First-principles data

When VLaCa2N4 in Pmn21, no. 31 is calculated with r2SCAN, the average Bader charge of Ca is 1.46 e, the average Bader charge of La is 1.86 e, the average Bader charge of V is 1.93 e and the average Bader charge of N is -1.68 e.

When SrMn2V2O8 in I41cd is calculated with r²SCAN+U, the electron occupation of the 3d subshell per manganese atom is 5.1, the centroid of the occupied Mn 3d PDOS (E_VBM = 0) is -2.42 eV, the electron occupation of the 3d subshell per vanadium atom is 2.9, the centroid of the occupied V 3d PDOS (E_VBM = 0) is -4.41 eV, the electron occupation of the 2p subshell per oxygen atom is 5.0 and the centroid of the occupied O 2p PDOS (E_VBM = 0) is -3.60 eV.

When SrAu4Al4 in I4/m is calculated with r2SCAN, the real part of the dielectric function at 633 nm is 2.6 and the Im(ε) at 633 nm is 31.

We ran r2SCAN on AuPtSr2N in P4/mmm, no. 123 and found that its CIELAB lightness is 68, its colour parameter a* is 2, its CIE 1976 b* coordinate is 3 and its CIELAB chroma C* is 4.

We ran r2SCAN on Pd3IrSc2Si4 in P-4m2, no. 115 and found that its density of states at the Fermi level is 0.38 per eV per atom.

We ran HSE06 on NiPtS4 in C2/m and found that its computed energy gap including spin-orbit interaction is 0.00 eV.

We ran r²SCAN+U on double perovskite OsCuSr2O6 and found that its E_form is -2.05 eV per atom.

We ran r²SCAN+U on VPbLi2Cl6 in R3, no. 146 and found that its size of the spin moment per vanadium atom with spin-orbit interaction included is 2.50 μ_B.

We ran r2SCAN on ZnNi2GdCa in Imm2, no. 44 and found that its plasma energy is 2.54 eV, its root-mean-square Fermi velocity is 3.41 ×10⁵ m/s, its ρ·λ is 29.1 ×10⁻¹⁶ Ω m², its minimum unscreened plasma frequency is 1.64 eV, its maximum Drude plasma frequency is 3.65 eV and its resistivity × MFP along the best axis is 15.8 ×10⁻¹⁶ Ω m².

We ran r²SCAN+rVV10 on Y3C in Immm and found that its average Bader volume of Y is 26.9 Å³ and its average Bader volume of C is 22.3 Å³.

When PdLa2Sb2 in P63mc, no. 186 is calculated with r²SCAN+rVV10, the density of states at the Fermi level is 0.11 per eV per atom.

When C14N4Cl4F6 in P-1, no. 2 is calculated with HSE06, the computed bandgap energy is 2.74 eV.

We ran r2SCAN on Zn9AgMn2 in P4/mmm, no. 123 and found that its cell volume per atom is 14.2 Å^3/atom.

When Sn2Zn2SrBa in P-3m1, no. 164 is calculated with r2SCAN, the Fermi-level density of states g(EF) in the presence of SOC is 0.17 per eV per atom.

We ran r2SCAN on GaPdNiBa in R3m, no. 160 and found that its spectral width of the hyperbolic regime is 0.00 eV and its mean interband ε″ (800–2500 nm) is 24.

When C14H10Br2CuN4 in P21/c, no. 14 is calculated with HSE06, the computed bandgap energy is 2.76 eV.

We ran r2SCAN on NbCaSr2O6 in C2/m, no. 12 and found that its μ_0M_s is 0.081 T and its spin polarization of the density of states at the Fermi level is -100 %.

We ran r2SCAN on Cr3Mo3C in Fd-3m, no. 227 and found that its density of states at the Fermi level is 0.81 per eV per atom.

We ran HSE06 on FeCdBiO4 in Cmcm, no. 63 and found that its computed bandgap energy is 2.87 eV.

When CaCu4Au in F-43m is calculated with r2SCAN, the B0 is 109 GPa.

When ZrScSr2O6 in C2/m, no. 12 is calculated with r2SCAN, the density of states at the Fermi level is 0.62 per eV per atom.

We ran r²SCAN+rVV10 on PbFrCl3 in P4/mbm, no. 127 and found that its electric field gradient Vzz at Fr is 13.3 ×10²¹ V/m², its asymmetry parameter of the electric field gradient at Fr is 0.30, its electric field gradient Vzz at Pb is 1.98 ×10²¹ V/m² and its asymmetry parameter of the electric field gradient at Pb is 0.00.

When PdInSn in F-43m is calculated with r2SCAN, the Fermi-level DOS projected onto Pd 4d orbitals (per eV per Pd atom) is 0.15, the Fermi-level DOS projected onto In 5s orbitals (per eV per In atom) is 0.075, the Fermi-level DOS projected onto In 5p orbitals (per eV per In atom) is 0.25, the Fermi-level DOS projected onto Sn 5s orbitals (per eV per Sn atom) is 0.059 and the Fermi-level DOS projected onto Sn 5p orbitals (per eV per Sn atom) is 0.39.

We ran r2SCAN on SrBa2Ge6 in Immm, no. 71 and found that its first-neighbor distance r(Ge–Ge) is 2.42 angstrom, its distance between the nearest strontium and germanium atoms is 3.32 angstrom and its distance between the nearest barium and germanium atoms is 3.37 angstrom.